AlN$_{2}$Zr (space group P$\bar{3}$m1, #164), at the lattice parameters of AlMoN$_{2}$ by DFT-PBE -> electronic DOS in a window of about ±0.2 eV centered on the Fermi energy 0.207 states/eV per atom, mean Fermi speed 7.809 10⁵ m/s
WNb3 (space group P4/mmm), +1.6% biaxial strain in the (100) plane by DFT-PBEsol -> electronic DOS in a window of about ±0.2 eV centered on the Fermi energy 1.055 states/eV per atom, strain energy E$_{s}$ 4.735 meV atom⁻¹, average in-plane stress (tensile positive) 2.868 GPa
AlCoFeNi (space group P4mm, #99) by DFT-PBE -> electronic DOS in a window of about ±0.2 eV centered on the Fermi energy 0.848 states/eV per atom, mean Fermi speed 2.464 10⁵ m/s, degree of spin polarisation around E$_{F}$ -57.13 %, maximum local spin moment 2.755 μ_B
MoNb (space group Cmm2, #35), -1% equibiaxial strain in (001) by DFT-r2SCAN -> electronic DOS in a window of about ±0.2 eV centered on the Fermi energy 0.639 states/eV per atom, strain energy E$_{s}$ 3.564 meV atom⁻¹, average in-plane stress (tensile positive) -3.172 GPa
HfN$_{3}$NbTi (space group I4mm, #107) by DFT-PBE -> electronic DOS in a window of about ±0.2 eV centered on the Fermi energy 0.383 states/eV per atom
Zn3SeTe2 (space group P-3m1) by DFT-PBEsol -> electronic DOS in a window of about ±0.2 eV centered on the Fermi energy 0.417 states/eV per atom
S$_{4}$WZr (space group P$\bar{6}$m2, #187), -2% equibiaxial strain in (0001) by GFN1-xTB (tight binding) (remark: doubtful: it relaxed to a cell whose proportions differ from the given one's by over 8%) -> electronic DOS in a window of about ±0.2 eV centered on the Fermi energy 0.170 states/eV per atom, strain energy E$_{s}$ 9.844 meV atom⁻¹, average in-plane stress (tensile positive) -4.259 GPa
Mo$_{3}$Ta$_{2}$W (space group Amm2, #38), shear strain of +6.75% between the [001] and [100] directions by PBE+SOC -> electronic DOS in a window of about ±0.2 eV centered on the Fermi energy 0.520 states/eV per atom
GeMnPd$_{2}$ (space group Fm$\bar{3}$m, #225), at the lattice parameters of MnCo$_{2}$Ge by PW91 -> electronic DOS in a window of about ±0.2 eV centered on the Fermi energy 0.529 states/eV per atom, mean Fermi speed 4.963 10⁵ m/s, degree of spin polarisation around E$_{F}$ -33.55 %, maximum local spin moment 3.207 μ_B
CInZr$_{2}$ MAX phase, under uniaxial strain of -2% in the [0001] direction by DFT-r2SCAN -> electronic DOS in a window of about ±0.2 eV centered on the Fermi energy 0.277 states/eV per atom
CuF$_{2}$Li (space group P4/mmm, #123) by DFT-PBEsol (remark: doubtful) -> electronic DOS in a window of about ±0.2 eV centered on the Fermi energy 0.177 states/eV per atom
BCCo (space group P$\bar{6}$m2, #187) by LAK -> electronic DOS in a window of about ±0.2 eV centered on the Fermi energy 0.376 states/eV per atom, mean Fermi speed 2.993 10⁵ m/s, degree of spin polarisation around E$_{F}$ -85.25 %, maximum local spin moment 1.917 μ_B
AuLi$_{2}$Sb (space group F$\bar{4}$3m, #216) by DFT-r2SCAN -> electronic DOS in a window of about ±0.2 eV centered on the Fermi energy 0.047 states/eV per atom
copper monotelluride (CuTe), two-dimensional crystal, biaxial in-plane strain ε = +4.5% by DFT-r2SCAN -> electronic DOS in a window of about ±0.2 eV centered on the Fermi energy 0.425 states/eV per atom, strain energy E$_{s}$ 22.23 meV atom⁻¹, avg. in-plane σ$_{2D}$ (tension > 0) 2.141 N/m
Bi$_{2}$LiPZn$_{4}$ (space group P4/mmm, #123), 3 GPa by DFT-PBEsol (remark: doubtful) -> electronic DOS in a window of about ±0.2 eV centered on the Fermi energy 0.137 states/eV per atom
HfMoVC2 (space group R3m) by DFT (LDA) -> electronic DOS in a window of about ±0.2 eV centered on the Fermi energy 0.317 states/eV per atom
N$_{2}$NbZr (space group P$\bar{6}$m2, #187) by DFT-PBEsol -> electronic DOS in a window of about ±0.2 eV centered on the Fermi energy 0.385 states/eV per atom, mean Fermi speed 4.243 10⁵ m/s
HfPtSe$_{3}$Te, two-dimensional crystal by DFT-PBE (remark: doubtful) -> electronic DOS in a window of about ±0.2 eV centered on the Fermi energy 0.152 states/eV per atom
CNVW (space group Pm, #6), at the lattice parameters of WNbCN by TPSS -> electronic DOS in a window of about ±0.2 eV centered on the Fermi energy 0.703 states/eV per atom
B$_{2}$CoPt (space group Pmn2$_{1}$, #31) by DFT-PBE -> electronic DOS in a window of about ±0.2 eV centered on the Fermi energy 0.409 states/eV per atom
CuNi$_{2}$Sn (space group Ama2, #40), +1% equibiaxial strain in (001) by DFT-PBEsol -> electronic DOS in a window of about ±0.2 eV centered on the Fermi energy 0.593 states/eV per atom, strain energy E$_{s}$ 2.033 meV atom⁻¹, average in-plane stress (tensile positive) 2.532 GPa
Bi$_{2}$Tl (space group P6/mmm, #191) by DFT-PBE -> electronic DOS in a window of about ±0.2 eV centered on the Fermi energy 0.499 states/eV per atom
GdSb$_{2}$Y (space group R$\bar{3}$m, #166) by DFT-PBE (remark: doubtful: the average over energy may be far from the value at the Fermi level itself, and can even change the other way) -> electronic DOS in a window of about ±0.2 eV centered on the Fermi energy 0.158 states/eV per atom, mean Fermi speed 5.448 10⁵ m/s, degree of spin polarisation around E$_{F}$ 2.09 %
HMoTi (space group Cm, #8) by DFT-PBE -> electronic DOS in a window of about ±0.2 eV centered on the Fermi energy 0.751 states/eV per atom, mean Fermi speed 3.411 10⁵ m/s